A substitutional Hg impurity at the Al site (Hg_Al) in Rh3Al (I4/mmm) (on 1 of 8 sublattice sites) was studied in MACE-MPA-0 (machine-learned potential), where its substitution energy equals 2.7 eV.
Within r2SCAN-L, Ag substituting for Pt (next to 3 Ca, 4 Pt, 3 Sn and 1 Y) in CaYPt4Sn2 (P-6m2) (1 in 16) (remark: doubtful: it includes the strain energy of another functional's geometry) is found to have a substitution energy of 1.0 eV.
Within DFT-HSE06, a substitutional Ga impurity at the Si site (Ga_Si) (site 2 of 5) in Si4C (Imm2) (on 1 of 40 sublattice sites) is found to have a substitution energy of 0.8 eV.
A substitutional Se impurity at the P site (Se_P) (site 2 of 2) in Sr8AuP5 (I-4) (on 1 of 10 sublattice sites) was studied in DFT-HSE06 (remark: doubtful: it includes the strain energy of another functional's geometry), where its substitution energy equals -1.3 eV.
Within vdW-DF2, Ti substituting for V in V3Ni (Pm-3n) (1 in 24) (remark: doubtful: it includes the strain energy of another functional's geometry) is found to have a substitution energy of -0.2 eV.
Within DFT-PBEsol, Au substituting for Hf in Hf2Ge (I4/mcm) (1 in 16) is found to have a substitution energy of 1.8 eV.
P substituting for Te (site 3 of 4) in GeBi4Te7 (P-3m1) (1 in 21) was studied in DFT-HSE06 (remark: doubtful: it includes the strain energy of another functional's geometry), where its substitution energy equals 1.6 eV.
Within DFT-PBEsol, a substitutional Mn impurity at the Co site (Mn_Co) in Ta2CrCo3 (R-3m) (on 1 of 12 sublattice sites) is found to have a substitution energy of -0.1 eV.
Within MACE-MPA-0 (machine-learned potential), Pt substituting for Co (next to 7 Co, 6 Ge and 1 Ni) in Co5Ni2Ge4 (P3m1) (1 in 15) is found to have a substitution energy of -0.2 eV.
A substitutional Mn impurity at the Co site (Mn_Co) in LaCoC2 (Cc) (on 1 of 8 sublattice sites) was studied in DFT-r2SCAN, where its substitution energy equals 0.4 eV.
A substitutional In impurity at the Tl site (In_Tl) (next to 3 F and 3 O) in Tl3TeO3F3 (R3) (on 1 of 9 sublattice sites) was studied in DFT-PBEsol, where its substitution energy equals -0.3 eV.
Within DFT-PBEsol, W substituting for Zr in Zr2InN (P63/mmc) (1 in 16) is found to have a substitution energy of 2.8 eV.
Within DFT-HSE06, a substitutional Si impurity at the Zn site (Si_Zn) (12-fold site) in Zr3Zn3N (Fd-3m) (on 1 of 12 sublattice sites) is found to have a substitution energy of -0.6 eV.
Within DFT-HSE06, a substitutional Rh impurity at the Sb site (Rh_Sb) (site 1 of 2) in hexagonal GeSb4Te7 (on 1 of 12 sublattice sites) (remark: doubtful: it includes the strain energy of another functional's geometry) is found to have a substitution energy of -0.7 eV.
Within DFT-PBEsol, In substituting for Al (site 1 of 6) in RuCu3Al6 (P3m1) (1 in 18) is found to have a substitution energy of 0.6 eV.
A substitutional Pd impurity at the Ge site (Pd_Ge) in Hf3Ge2 (P4/mbm) (on 1 of 12 sublattice sites) was studied in DFT-r2SCAN, where its substitution energy equals 1.1 eV.
Within BEEF-vdW, a substitutional In impurity at the Pb site (In_Pb) (site 1 of 3) in Pb5SnTe6 (P-3m1) (on 1 of 15 sublattice sites) (remark: doubtful: it includes the strain energy of another functional's geometry) is found to have a substitution energy of 0.5 eV.
Within DFT-HSE06, a substitutional Sc impurity at the Ti site (Sc_Ti) in TiS2 (I41/amd) (on 1 of 8 sublattice sites) is found to have a substitution energy of -0.2 eV.
Within MACE-MPA-0 (machine-learned potential), Sn substituting for In in Ni6In2N (Fm-3m) (1 in 8) is found to have a substitution energy of -0.1 eV.
Ag substituting for Cu in La3CuSnS7 (P63) (1 in 4) was studied in DFT-r2SCAN, where its substitution energy equals 0.4 eV.
Within DFT-PBEsol, a substitutional Pb impurity at the Y site (Pb_Y) in YB6 (Pm-3m) (on 1 of 8 sublattice sites) is found to have a substitution energy of 4.1 eV.
Er substituting for Sn in ilmenite CdSnO3 (R-3) (1 in 8) was studied in DFT-r2SCAN, where its substitution energy equals -3.0 eV.
Within optB86b-vdW, a substitutional In impurity at the Ge site (In_Ge) in double perovskite MgLa2GeO6 (on 1 of 4 sublattice sites) (remark: doubtful: it includes the strain energy of another functional's geometry) is found to have a substitution energy of 3.4 eV.
A substitutional Au impurity at the Ag site (Au_Ag) in TiAg2Al9 (P4/mmm) (on 1 of 8 sublattice sites) was studied in DFT-r2SCAN, where its substitution energy equals -0.7 eV.
Within MACE-MPA-0 (machine-learned potential), Hg substituting for In in wolframite InTaO4 (P2/c) (1 in 8) is found to have a substitution energy of 3.8 eV.
A substitutional Ta impurity at the Ti site (Ta_Ti) in Zr2TiGa2 (C2/m) (on 1 of 7 sublattice sites) was studied in N12 (remark: doubtful: it includes the strain energy of another functional's geometry), where its substitution energy equals 0.5 eV.
A substitutional Ag impurity at the In site (Ag_In) (8-fold site) in In10Sn4Bi (I4/m) (on 1 of 20 sublattice sites) was studied in OFR2 (remark: doubtful: it includes the strain energy of another functional's geometry), where its substitution energy equals 0.1 eV.
Within SevenNet-l3i5 (machine-learned potential), a substitutional Cd impurity at the Sc site (Cd_Sc) in ScAu (Pm-3m) (on 1 of 16 sublattice sites) is found to have a substitution energy of 0.7 eV.
Within DFT-PBEsol, Hf substituting for In in InGaS3 (P61) (1 in 6) is found to have a substitution energy of -1.3 eV.
In substituting for Pb (site 1 of 3) in SrPb3Ti4O12 (Amm2) (1 in 6) was studied in DFT-PBEsol (remark: doubtful: it relaxed to a cell whose proportions differ from the given one's by over 8%), where its substitution energy equals 1.1 eV.
Within DFT-r2SCAN, a substitutional Fe impurity at the W site (Fe_W) in orthorhombic WP2 (on 1 of 12 sublattice sites) is found to have a substitution energy of 1.3 eV.
A substitutional Lu impurity at the Y site (Lu_Y) in YCo2Ga2 (I4/mmm) (on 1 of 5 sublattice sites) was studied in DFT-HSE06, where its substitution energy equals 0.2 eV.